DFT results

tetragonal Ta5Mo4 (space group I4/mmm, no. 139), (110) slab, 13.6 Å film | HSE06 (remark: doubtful: it includes the strain energy of another functional's geometry) | surface energy 2.87 J/m²
hexagonal RhAl6Ge2 (space group P-62m, no. 189), (10-10) slab, 11.6 Å film | PET-OMat-S (machine-learned potential) | surface energy 0.63 J/m²
orthorhombic V5Cu (space group Cmmm, no. 65), (010) slab, 12.0 Å film | vdW-DF-cx | surface energy 3.43 J/m²
tetragonal In2GaTe3 (space group I4/mmm, no. 139), (100) slab, 4.3 Å film | LDA (remark: doubtful: it includes the strain energy of another functional's geometry) | surface energy 0.39 J/m²
tetragonal TiIn3 (space group I4/mmm, no. 139), (100) slab, 8.3 Å film | r2SCAN+SOC | surface energy 1.08 J/m²
tetragonal SmOBr (samarium oxybromide) (space group P4/nmm, no. 129), (100) slab, 3.9 Å film | GGA-PBEsol | surface energy 0.47 J/m²
tetragonal Nb3Ge2 (space group P4/mbm, no. 127), (100) slab, 3.4 Å film | HSE03 (remark: doubtful: it includes the strain energy of another functional's geometry) | surface energy 2.48 J/m²
RbTlO (space group C2/m), (010) surface, 11.0 Å film | GGA-PBEsol | surface energy 0.32 J/m²
CoPTe (space group P21/c), (010) surface, 5.8 Å film | r2SCAN+rVV10 | surface energy 1.27 J/m²
triclinic CsLiCdO2 (space group P-1, no. 2), (010) slab, 16.9 Å film | SCAN+rVV10 (remark: doubtful: it includes the strain energy of another functional's geometry) | surface energy 0.70 J/m²
tetragonal Y3Ru2In (space group P4/mmm, no. 123), (101) slab, 9.8 Å film | r²SCAN | surface energy 1.64 J/m²
tetragonal Ba3ZnN2O (space group P4/mmm, no. 123), (110) slab, 8.6 Å film | r2SCAN+SOC | surface energy 0.43 J/m²
Hg2SeTe (space group I-42d), (110) surface, 4.5 Å film | WC (remark: doubtful: it includes the strain energy of another functional's geometry) | surface energy 0.21 J/m²
monoclinic NaSO2 (space group P2/c, no. 13), (001) slab, 14.4 Å film | GGA-PBEsol | surface energy 0.47 J/m²
rhombohedral VZrCN (space group R-3m, no. 166), (11-20) slab, 6.2 Å film | HSE06 (remark: doubtful: it includes the strain energy of another functional's geometry) | surface energy 2.47 J/m²
rhombohedral Ga3Al2N3P2 (space group R3m, no. 160), (11-20) slab, 6.8 Å film | r²SCAN | surface energy 0.67 J/m²
monoclinic ZrCoSi (space group P2_1/m, no. 11), (010) slab, 3.8 Å film | LDA (remark: doubtful: it includes the strain energy of another functional's geometry) | surface energy 2.59 J/m²
tetragonal Ca2CuFeO3S (space group P4/nmm, no. 129), (100) slab, 9.4 Å film | HSE06 (remark: doubtful: it includes the strain energy of another functional's geometry) | surface energy 0.83 J/m²
Ga4AlPSb4 (space group Imm2), (100) surface, 4.2 Å film | GGA-PBEsol | surface energy 0.52 J/m²
tetragonal ordered Sr0.5Ca0.5Si2 (space group I-4m2, no. 119), (100) slab, 8.6 Å film | HSE03+SOC (remark: doubtful: it includes the strain energy of another functional's geometry) | surface energy 0.79 J/m²
monoclinic Pd3AgTe (space group P2_1/m, no. 11), (010) slab, 4.7 Å film | r2SCAN+SOC (remark: doubtful: it includes the strain energy of another functional's geometry) | surface energy 0.81 J/m²
hexagonal SrAuP (space group P-6m2, no. 187), (11-20) slab, 6.4 Å film | r²SCAN | surface energy 0.90 J/m²
Ti6PtGe2 (space group P-62m), (10-10) surface, 12.4 Å film | GGA-PBEsol | surface energy 2.32 J/m²
orthorhombic TiPSe (space group Immm, no. 71), (001) slab, 12.0 Å film | LDA (remark: doubtful: it includes the strain energy of another functional's geometry) | surface energy 1.73 J/m²
W4Rh5Zn (space group P4/mmm), (110) surface, 5.8 Å film | HSE06 (remark: doubtful: it includes the strain energy of another functional's geometry) | surface energy 3.16 J/m²
trigonal Ba2SeH2 (space group P-3m1, no. 164), (10-11) slab, 6.9 Å film | BLYP | surface energy 0.64 J/m²
tetragonal Rh3Si (space group I4/mcm, no. 140), (101) slab, 4.3 Å film | MS1 (remark: doubtful: it includes the strain energy of another functional's geometry) | surface energy 2.25 J/m²
orthorhombic Mn2ZrWO8 (space group Cmmm, no. 65), (100) slab, 9.7 Å film | r²SCAN (remark: not the ground state) | surface energy 1.40 J/m²
orthorhombic Fr2TeS2 (space group Cmc2_1, no. 36), (110) slab, 12.8 Å film | r²SCAN | surface energy 0.17 J/m²
tetragonal CrRu5Si4 (space group P4/mmm, no. 123), (110) slab, 8.2 Å film | PET-OMat-S (machine-learned potential) (remark: not the ground state) | surface energy 1.79 J/m²
monoclinic ordered In0.2Al0.8P0.4As0.6 (space group Cm, no. 8), (010) slab, 4.0 Å film | PET-OMat-S (machine-learned potential) | surface energy 0.57 J/m²
Sc4Ag2CuAl (space group R-3m), (11-20) surface, 11.8 Å film | r2SCAN+D3(BJ)-ATM (remark: doubtful: it includes the strain energy of another functional's geometry) | surface energy 1.49 J/m²